Computed values

* amorphous InGaZnO4 with 6.9 OH per nm², reaction [C4H9S]* + Ru(EtCp)2 → EtCp* + [C4H9S]Ru(EtCp) (Ru(EtCp)2 = bis(ethylcyclopentadienyl)ruthenium) at a full inhibitor layer of butanethiol (bound by BuSH + OH* → C4H9S* + H2O; 5.2 per nm²), less one molecule per cell,, 1.16 nm² cell: rev-vdW-DF2//r²SCAN+rVV10 (remark: not checked against measurements; a lower path may exist; from a constrained structure, not a true saddle; one patch of a glass that a learned potential made; the slab has a lower form) saddle-point energy relative to the isolated reactants 3.85 eV, activation barrier from the adsorbed state 4.50 eV
* CH₃CH₂I* dissociation to CH₂CH₂I* and H* on the Ru(0001) surface with 1.9 preadsorbed EtCp ligands per nm², supercell area of 1.59 nm²: rev-vdW-DF2 (remark: this method missed its lab check on clean surfaces' barriers; the saddle is mainly another motion than the bond's breaking; a reactant or product has no intact minimum; further bonds break past the saddle) forward activation barrier from the adsorbed reactant 0.08 eV
* amorphous SiO2 with 4.1 OH per nm², reaction O-H* + Hf(MeCp)2Me(OMe) → O-Hf(MeCp)2Me* + MeOH (Hf(MeCp)2Me(OMe) = methoxo(methyl)bis(methylcyclopentadienyl)hafnium) at a full inhibitor layer of acetic acid (bound by AcOH + OH* → C2H3O2* + H2O; 3.4 per nm²), 1.45 nm² cell: r²SCAN+rVV10 (remark: not checked against measurements; a spectator ligand has slipped on or left its metal; from a constrained structure, not a true saddle; one patch of a glass that a learned potential made; the slab has a lower form) saddle-point energy relative to the isolated reactants 1.14 eV, activation barrier from the adsorbed state 2.01 eV, ΔE_TS, inhibited minus uninhibited surface, each at its best site 1.95 eV
* a free-standing (-111) film of 3 cation layers cut from monoclinic (P21/c) HfO2, with 4 H2O taken up on each face per 44 Å² cell: r²SCAN+rVV10 (remark: not checked against measurements; some molecules are loosely bound and turn easily; sensitive to the arrangement of H) ⟨d(OH–cation)⟩ for OH shared by 2 cations (lower-vacuum-level surface) 2.18 Å, atoms-in-molecules (AIM) charge averaged over OH species bonded to 2 cations on the face with the lower-lying vacuum level -0.69 e, mean Bader charge of H2O bound to no cations (at the face with the lower vacuum level) -0.02 e, mean bond distance of H₂O attached to 1 cation on the side with the lower vacuum level 2.33 Å, average H₂O Bader charge on the termination with the lower vacuum level (species bound to 1 cation) 0.00 e
* substitutional Mg at the Co site 0.1 Å below the Co/Si-terminated CoSi(100) surface, Mg moves off-site on relaxation: BEEF-vdW on rescaled rev-vdW-DF2 geometries (remark: the same calculation in rev-vdW-DF2 missed its lab check on pure metals; the clean slab may be magnetic) incorporation energy of Mg in place of Co with respect to crystalline Mg and ferromagnetic crystalline Co 0.32 eV